{"compound": "titanium at a coherent Σ3 (111)[11̄0] twin boundary in face-centered cubic aluminum", "system": "1.21 at/nm² of solute", "method": "r²SCAN", "remark": "this method missed its lab check; the solute's site lies off the boundary plane", "minimum segregation energy over all sites, relative to the most stable bulk Al site (negative if bound) [eV]": 0.00}